Calculated properties

crystal  symmetry  functional  rigidity modulus [GPa]  modulus of elasticity in tension [GPa]
Mg2IrO4  Imma  DFT-r2SCAN  63  167
Sc4Ir3Cd2  I4/mmm  DFT-r2SCAN  56  143
Sr$_{4}$Ru$_{7}$Sb$_{8}$  Pmma  DFT-r2SCAN  42  108
calcite-type ScBO$_{3}$  R-3c  DFT-PBEsol  81  210
Rh$_{4}$CuCd$_{5}$  P4/m  DFT-r2SCAN  49  131
CsRbBa$_{3}$IrTa$_{3}$O$_{13}$  Cmcm  r²SCAN+rVV10  64  164
CeThTi6O16  Cm  DFT-r2SCAN  57  149
CaNi2Al3  P6/mmm  DFT-r2SCAN  63  156